Simulation summary

The (110) surface plane of triclinic C24H28Nd2O26 (P-1) (top layer O (out of 4 O), then 3 H (out of CH4O), CHO (out of CH4O), 3 O (out of 4 O) and H, from the bulk band edges) was studied in r²SCAN+rVV10 (remark: 4f levels left out), where its electron affinity equals 3.1 eV.

Within HSE06, the (101) surface plane of monoclinic Cu2CdSiSe2S2 (C2) (top layer Cu2CdSiSe2S2, then Cu2CdSiSe2S2, from the bulk band edges) is found to have an electron affinity of 4.1 eV.

The (100) surface plane of triclinic CsPO2S (P-1) (top layer O, then CsS, from the bulk band edges) was studied in HSE06, where its electron affinity equals 1.0 eV.

The (100) surface plane of orthorhombic Na2Ga2GeSe6 (Fdd2) (top layer Se, then Na, from the bulk band edges) was studied in HSE06, where its electron affinity equals 3.6 eV.